First-principles data

## güggenite (Cu2MgO3)
HSE06, on the structure from r2SCAN+U+rVV10 results
ε_∞: 4.78

## orthorhombic CaGe2O5
r2SCANh results
ε_∞: 3.50
frequency of the lowest Γ-point optical mode: 125 cm⁻¹
highest phonon frequency at Γ with the non-analytical term correction: 811 cm⁻¹

## NaScTi15O32 in Pmm2
B3LYP results
ε_∞: 3.73
frequency of the lowest Γ-point optical mode: 18 cm⁻¹
highest phonon frequency at Γ with the non-analytical term correction: 892 cm⁻¹

## TiTaVO6 in P42nm
HSE06, on the structure from r2SCAN results
ε_∞: 5.47

## NaBa4Sc2B8O18Cl3 in P42nm
r2SCAN results
ε_∞: 2.87
frequency of the lowest Γ-point optical mode: 15 cm⁻¹
highest phonon frequency at Γ with the non-analytical term correction: 1432 cm⁻¹
mean wavenumber of the polar vibrational modes: 99 cm⁻¹

## KFe3Ti3NbO12 in R3
HSE06, on the structure from r2SCAN+U results
ε_∞: 5.71

## monoclinic Gd2O3 in C2/m
HSE06, on the structure from r2SCAN results
ε_∞: 4.05
experiment: Gd2O3 (phase not stated): electronic permittivity 4.4 (from n squared)

## BiVO3 in P21/c
HSE06, on the structure from r2SCAN+U results
ε_∞: 6.53